Calculated properties

At the r2SCAN+SOC level, the (11-20) facet of GaRhLa (No. 194) (6.5 Å thin film) (remark: doubtful: the cell's symmetry or starting geometry may have kept it from a lower structure) shows a density of states within about 0.2 eV of the Fermi level of 0.865 states/eV per atom.
At the HSE06 level, a Ga_In center (site 2 of 3) in In2Pt3 (No. 194) (1-in-16 replacement) shows a substitution energy of -0.14 eV.